First-principles data

[HSE12s] Al (space group Fm-3m), +2.25% shear strain between [001] and [110]: average DOS within approximately ±0.2 eV of the Fermi level = 0.348 states/eV per atom, mean Fermi speed = 15.88 10⁵ m/s
[AM05] Cr2Ir (space group Fd-3m): average DOS within approximately ±0.2 eV of the Fermi level = 0.731 states/eV per atom